Calculated properties

Q: What does r²SCAN+rVV10 give for a Cl atom (in Cl3W; bonded to W, and to Al of the surface; one of 3 alike) of the adsorbed product of the step WCl4* → WCl3* + Cl* (earlier: WCl5 dissociates at its bond to Cl) on bare Al(111) slab (surface concentration Γ = 0.91 nm⁻²) (remark: the product may have lower forms)?
A: The bonded Cl–W distance is 2.61 angstrom, the Cl–Al bond length to the surface is 2.23 angstrom and the vertical distance above the highest heavy atom of the adsorbate-free surface is 3.3 angstrom.